Simulation summary

a-SiO2 with a surface OH coverage of 4.1 per nm², (diethylamino)trimethylsilane adsorbed, 1.45 nm² slab cell, gas phase at 10 Pa by transition-state theory on r2SCAN+rVV10 (remark: not checked against measurements; one patch of a glass that a learned potential made; the slab has a lower form) => log10 of the equilibrium fractional coverage by the intact molecule at 250 °C, ignoring reactions -5.2
hydroxylated monoclinic ZrO2(-111), with 4.5 bridging OH per nm², acetic acid adsorbed, 1.33 nm² cell, gas at 10 Pa by transition-state theory on HSE06-D3(BJ)//r2SCAN+rVV10 (remark: not checked against measurements; includes a rearrangement of the surface) => log10 of the equilibrium fractional coverage by the intact molecule at 250 °C, ignoring reactions 0.0
bare Ru(0001) slab, RuO4 adsorbed on a full inhibitor layer of methanesulfonic acid (bound by MeSO3H → CH3SO3* + ½ H2; 5.7 per nm²), less one molecule per cell,, 1.57 nm² slab cell, gas phase at 10 Pa by transition-state theory on optB88-vdW//r2SCAN+rVV10 (remark: not checked against measurements; its electronic state is in doubt; with estimated vibrations) => log10 of the equilibrium fractional coverage by the intact molecule at 250 °C, ignoring reactions 0.0
a-Al2O3 with a surface OH coverage of 7.2 per nm², H2 adsorbed on a full inhibitor layer of 1,2,4-triazole (bound by triazole + OH* → C2H2N3* + H2O; 2.7 per nm²), 1.11 nm² slab cell, gas phase at 10 Pa by transition-state theory on ωB97M-V//r2SCAN+rVV10 (remark: r2SCAN+rVV10 missed its lab check on layers' densities and losses; one patch of a glass that a learned potential made; the slab has a lower form) => log10 of the equilibrium fractional coverage by the intact molecule at 250 °C, ignoring reactions -8.9
clean (100)-oriented TiN surface, ZrCl4 adsorbed on a full inhibitor layer of butanethiol (bound by BuSH → C4H9S* + ½ H2; 5.6 per nm²), less one molecule per cell,, 1.78 nm² slab cell, gas phase at 10 Pa by transition-state theory on optB88-vdW//r2SCAN+rVV10 (remark: not checked against measurements; its electronic state is in doubt; the reference layer relaxed to a lower form; with estimated vibrations) => log10 of the equilibrium fractional coverage by the intact molecule at 250 °C, ignoring reactions -8.4
amorphous Ta2O5 with 4.7 OH per nm², bis(2,4-dimethylpentadienyl)ruthenium adsorbed, 1.27 nm² cell, gas at 10 Pa by transition-state theory on ωB97M-V//r2SCAN+rVV10 (remark: not checked against measurements; one patch of a glass that a learned potential made; the slab has a lower form) => log10 of the equilibrium fractional coverage by the intact molecule at 250 °C, ignoring reactions -1.1
bare Mo(110) slab, tricarbonyl(trimethylenemethane)ruthenium adsorbed on a full inhibitor layer of aniline (bound by aniline → C6H6N* + ½ H2; 2.6 per nm²), 1.54 nm² slab cell, gas phase at 10 Pa by transition-state theory on rev-vdW-DF2//r2SCAN+rVV10 (remark: not checked against measurements; with estimated vibrations) => log10 of the equilibrium fractional coverage by the intact molecule at 250 °C, ignoring reactions -10.3
bare Cu(111) slab, trichloro(cyclopentadienyl)hafnium adsorbed on a full inhibitor layer of acetylacetone (enol) (bound by Hacac → C5H7O2* + ½ H2; 2.7 per nm²), less one molecule per cell,, 1.48 nm² slab cell, gas phase at 10 Pa by transition-state theory on r2SCAN+rVV10 (remark: not checked against measurements; the inhibitors move aside, over an unknown barrier; with estimated vibrations) => log10 of the equilibrium fractional coverage by the intact molecule at 250 °C, ignoring reactions -3.9
disordered RuO2 layer on Ru(0001), with 3.8 OH per nm² (a model of ruthenium's native oxide), HfCl4 adsorbed on a full inhibitor layer of aniline (bound by aniline + OH* → C6H6N* + H2O; 3.8 per nm²), 1.57 nm² cell, gas at 10 Pa by transition-state theory on optB88-vdW//r2SCAN+rVV10 (remark: not checked against measurements; its electronic state is in doubt; one patch of a glass that a learned potential made; with estimated vibrations) => log10 of the equilibrium fractional coverage by the intact molecule at 250 °C, ignoring reactions -9.9
a-TiO2 with a surface OH coverage of 4.1 per nm², MoO2Cl2 adsorbed on a full inhibitor layer of 3-hexyne (bound by hexyne + H* → C6H11*; 2.7 per nm²), less one molecule per cell,, 1.46 nm² slab cell, gas phase at 10 Pa by transition-state theory on rev-vdW-DF2//r2SCAN+rVV10 (remark: not checked against measurements; one patch of a glass that a learned potential made; with estimated vibrations) => log10 of the equilibrium fractional coverage by the intact molecule at 400 °C, ignoring reactions -8.0
hydroxylated rutile SnO2(110), with 4.7 terminal OH and 4.7 bridging OH per nm², (dimethylamino)trimethylsilane adsorbed, 1.29 nm² slab cell, gas phase at 10 Pa by transition-state theory on HSE06-D3(BJ)//r2SCAN+rVV10 (remark: not checked against measurements; a lower, reacted state exists; sensitive to the slab's thickness) => log10 of the equilibrium fractional coverage by the intact molecule at 250 °C, ignoring reactions -6.4
OH-terminated a-WO3 (4.1 OH/nm²) as a model for tungsten native oxide, HfCl4 adsorbed on a full inhibitor layer of (dimethylamino)trimethylsilane (bound by SiMe3(NMe2) + H* → SiC3H9* + C2H7N; 2.7 per nm²), less one molecule per cell,, 1.46 nm² slab cell, gas phase at 10 Pa by transition-state theory on ωB97M-V//r2SCAN+rVV10 (remark: not checked against measurements; one patch of a glass that a learned potential made; with estimated vibrations) => log10 of the equilibrium fractional coverage by the intact molecule at 250 °C, ignoring reactions -1.9
bare C54-TiSi2(001), MoO2Cl2 adsorbed on a full inhibitor layer of aniline (bound by aniline → C6H6N* + H*; 4.5 per nm²), 1.57 nm² cell, gas at 10 Pa by transition-state theory on r2SCAN+rVV10 (remark: not checked against measurements; it binds more strongly between the inhibitors; rates may be too high at low temperature; the slab has a lower form; with estimated vibrations) => log10 of the equilibrium fractional coverage by the intact molecule at 400 °C, ignoring reactions -10.6
bare W(110), dichlorobis(cyclopentadienyl)hafnium adsorbed on a full inhibitor layer of bis(dimethylamino)dimethylsilane (bound by SiMe2(NMe2)2 → SiC4H12N* + C2H6N*; 1.3 per nm²), less one molecule per cell,, 1.48 nm² cell, gas at 10 Pa by transition-state theory on r2SCAN+rVV10 (remark: not checked against measurements; with estimated vibrations) => log10 of the equilibrium fractional coverage by the intact molecule at 250 °C, ignoring reactions 0.0
Si(100)-(2×1), with one H on each dimer atom, (1-ethyl-1,4-cyclohexadiene)(ethylbenzene)ruthenium adsorbed, 1.18 nm² cell, gas at 10 Pa by transition-state theory on HSE06-D3(BJ)//r2SCAN+rVV10 (remark: not checked against measurements) => log10 of the equilibrium fractional coverage by the intact molecule at 250 °C, ignoring reactions -7.7
amorphous Si3N4 with 4.3 NH2 and 4.3 NH per 100 Å² of surface, p-toluidine adsorbed, 1.16 nm² slab cell, gas phase at 10 Pa by transition-state theory on r2SCAN+rVV10 (remark: not checked against measurements; one patch of a glass that a learned potential made; the slab has a lower form) => log10 of the equilibrium fractional coverage by the intact molecule at 250 °C, ignoring reactions -6.0
clean germanium (100) surface with p(2×2) ordering of buckled dimers, GeCl4 adsorbed, 1.28 nm² slab cell, gas phase at 10 Pa by transition-state theory on HSE06-D3(BJ)//r2SCAN+rVV10 (remark: not checked against measurements) => log10 of the equilibrium fractional coverage by the intact molecule at 250 °C, ignoring reactions -6.3
a-HfO2 with a surface OH coverage of 6.7 per nm², bis(ethylcyclopentadienyl)ruthenium adsorbed on a full inhibitor layer of (dimethylamino)trimethylsilane (bound by SiMe3(NMe2) + H* → SiC3H9* + C2H7N; 2.5 per nm²), less one molecule per cell,, 1.19 nm² slab cell, gas phase at 10 Pa by transition-state theory on HSE06-D3(BJ)//r2SCAN+rVV10 (remark: not checked against measurements; one patch of a glass that a learned potential made; with estimated vibrations) => log10 of the equilibrium fractional coverage by the intact molecule at 250 °C, ignoring reactions -3.2
bare Pnma-NiSi(010) (b < a, c), tricarbonyl(trimethylenemethane)ruthenium adsorbed on a full inhibitor layer of (dimethylamino)trimethylsilane (bound by SiMe3(NMe2) → SiC5H14N* + ½ H2; 0.9 per nm²), 1.13 nm² slab cell, gas phase at 10 Pa by transition-state theory on rev-vdW-DF2//r2SCAN+rVV10 (remark: not checked against measurements; the slab has a lower form; with estimated vibrations) => log10 of the equilibrium fractional coverage by the intact molecule at 250 °C, ignoring reactions -7.7